Computed values

Sn$_{2}$GeSiO$_{8}$ (space group C2) was studied in DFT-PBEsol (remark: doubtful: it includes the strain energy of another functional's geometry), where its mixing energy relative to Ge$_{3}$SiO$_{8}$ and Sn$_{3}$SiO$_{8}$ in the C2 structure equals -3.751 meV atom⁻¹.